* Mo3S3I (R-3): r²SCAN density of electronic states g(E) within roughly 0.4 eV on either side of the Fermi level 0.572 states/eV per atom
* KBa$_3$Ru$_2$O$_9$ (P-3m1, trigonal): GGA-PBEsol (remark: not the ground state) density of electronic states g(E) within roughly 0.4 eV on either side of the Fermi level 0.480 states/eV per atom, spin polarization P close to the Fermi level 44.62 %, maximum site-projected spin moment 1.118 Bohr magnetons
* Sr$_2$CaPbSe$_4$ (P2/m, monoclinic): DD-RSH-CAM calculated largest E$_g$ near the Fermi energy 3.367 eV, calculated energy of the lowest unoccupied state relative to the highest occupied state 3.367 eV
* Sc$_2$O (I4$_1$/amd, tetragonal): MACE-MPA-0 (machine-learned potential) ΔE$_f$ -2.1 eV per atom
* In$_2$AlAs$_3$ (C2, monoclinic), (100) surface, 12.6 Å thick: HSE calculated minimum direct band gap 1.582 eV
* Y$_4$ScSe$_4$ (I4/m, tetragonal): r²SCAN a 8.830 Å, lattice parameter c 5.715 Å
* Ba$_2$Au$_3$Zn$_4$Sn (C222, orthorhombic), neutral point defect Zn$_\text{Au}$ (4-fold site), pure-element reservoirs, 30-atom supercell: GGA-PBEsol defect formation energy 0.5 eV
* BaYMn$_4$P$_4$ (P4/mmm, tetragonal), neutral point defect Ba$_\text{Y}$, pure-element reservoirs, 40-atom supercell: r²SCAN defect formation energy 2.7 eV
* BaCa$_5$As$_6$ (Amm2, orthorhombic): SCAN+rVV10 (remark: doubtful: it includes the strain energy of another functional's geometry) mixing energy relative to CaAs and BaAs in the P-62m structure 43.06 meV per atom
* Cr$_2$Hf$_2$WC$_5$ (R-3m, rhombohedral): r²SCAN a 3.147 Å, lattice parameter c 37.35 Å
* TaFeB$_4$ (P6/mmm, hexagonal), (11-20) surface, 9.3 Å thick: r²SCAN (remark: doubtful: the cells may be in different spin or electronic states, so their differences needn't come from the stated change) work function φ 4.9 eV
* V2AlC MAX phase (P63/mmc), Ge substituting for C, 1 in 8: HSE density of electronic states g(E) within roughly 0.4 eV on either side of the Fermi level 0.455 states/eV per atom